| formula | case | method | remark | distance between the film's outermost cation plane and the first electrode plane [Å] | rumpling of the electrode's first atomic plane [Å] | total Bader charge in the interface-side half of the electrode slab [e/nm²] | average net Bader charge of the outermost O in the film [e] | Δz_max of the film's O beyond its outermost cations [Å] |
|---|---|---|---|---|---|---|---|---|
| short-circuited Ru(0001)/Pca2_1-HfO2(111)/Ru(0001) heterostructure | 6 cation planes thick, hcp Ru strained to fit the film, abrupt single-domain model, polarization counted from cubic fluorite, with 1/2 O removed for each outermost cation at its top interface, polarized away from the top interface, at the interface that the polarization points away from | r2SCAN+rVV10 | not checked against measurements | 2.58 | 0.16 | -2.39 | -1.26 | 0.53 |